First-principles data

formula & space group & system & theory & remark & result & measured \\
\hline
trigonal cadmium telluride & P$\bar{3}$m1 & - & r2SCAN+rVV10 & - & density 5.93 g/cm³; energy above competing phases 89 meV/atom; cohesive energy 2.34 eV/atom & CdTe (ZnS type, F-43m): cohesive energy 99 kcal/mol (atomization enthalpy at 298 K, thermochemical cycle); CdTe (phase not stated): density 5.87 g/cm³ (4 K) \\
tetragonal cerium orthophosphate & I4$_{1}$/a & - & r2SCAN+U & - & density 5.37 g/cm³; energy above competing phases 55 meV/atom & CePO4 (monazite, P21/c): density 5.226 g/cm³ (from X-ray cell) \\
hexagonal ScHCl$_{2}$ & P6$_{3}$/mmc & - & G0W0 from r2SCAN, before the exciton & - & calculated band gap by G0W0, before the exciton 5.07 eV & - \\
Mg2Ni3P & R-3m & - & PBE & - & volume 13.0 Å³/atom & - \\
tetragonal KNa$_{2}$BN$_{2}$ & I4/mmm & - & r2SCANh & - & volume 15.1 Å³/atom & - \\
cubic CsTlPdF$_{6}$ & F$\bar{4}$3m & - & r²SCAN & - & calculated least direct gap 1.14 eV & - \\
tetragonal Na$_{2}$AgLaO$_{3}$ & P4/mmm & - & r2SCAN+rVV10 & - & density 5.22 g/cm³; cohesive energy 4.62 eV/atom & - \\
orthorhombic NiCu$_{2}$ZnSb$_{2}$ & Pmm2 & - & r²SCAN & - & shear modulus 43.9 GPa; Young's modulus 115 GPa & - \\
cubic VBe$_{2}$ & Fd$\bar{3}$m & - & r²SCAN & - & volume 9.6 Å³/atom & - \\
LaPrN2 & P3m1, No. 156 & compare: mixture & RPBE & 4f levels left out & volume in RPBE 22.25 Å³ per atom; formation energy in RPBE -1.138 eV per atom & - \\
ScBO3 & P6322 & - & r²SCAN & - & density 3.39 g/cm³; cohesive energy 6.98 eV/atom & ScBO3 (calcite type, R-3c): density 3.45 g/cm³ \\
cubic cobalt monoxide & F$\bar{4}$3m & - & r2SCAN+U & - & largest atomic moment 2.44 μB; magnetisation 0.00 T; lead of parallel spins over the best other order -82 meV per magnetic atom & CoO (rock salt, Fm-3m): ordered moment 3.8 μB (for Co) \\